| formula | symmetry | system | theory | result |
|---|---|---|---|---|
| Ge6 La5 | Cmmm | Ga in dilute solid solution | r²SCAN | heat of solution of Ga -0.80 eV; heat of solution of Ga at saturation -0.10 eV; change of volume by one atom of Ga -0.6 Å³; excess of the heat at saturation over that from the element 0.69 eV |
| NiPdSi2 | P21/m | dilute Ga solute | r²SCAN | heat of solution of Ga -0.22 eV; heat of solution of Ga at saturation 0.11 eV; change of volume by one atom of Ga 1.6 Å³; excess of the heat at saturation over that from the element 0.33 eV |
| Ti3AlC2 | P63/mmc | dilute Ga solute | r²SCAN | heat of solution of Ga -0.99 eV; heat of solution of Ga at saturation 0.05 eV; change of volume by one atom of Ga -0.4 Å³ |
| HfGe | Pnma | dilute Ga solute | r²SCAN | heat of solution of Ga -0.17 eV; heat of solution of Ga at saturation 0.13 eV; change of volume by one atom of Ga 0.0 Å³ |
| alpha-TiCr2 | - | Ga in dilute solid solution | r²SCAN | heat of solution of Ga -0.25 eV; heat of solution of Ga at saturation 1.13 eV; change of volume by one atom of Ga 3.2 Å³ |
| FeCo | Fd-3m | dilute Ga solute | r²SCAN | heat of solution of Ga -0.33 eV; heat of solution of Ga at saturation 0.38 eV; change of volume by one atom of Ga 1.9 Å³ |
| Ir3 Si2 | P-3m1 | Ga in dilute solid solution | r²SCAN | heat of solution of Ga -0.65 eV; heat of solution of Ga at saturation 0.22 eV; change of volume by one atom of Ga 2.5 Å³ |
| Si2 Zr3 | P4/mbm | Ga in dilute solid solution | r²SCAN | heat of solution of Ga -1.10 eV; heat of solution of Ga at saturation 0.03 eV; change of volume by one atom of Ga 2.6 Å³ |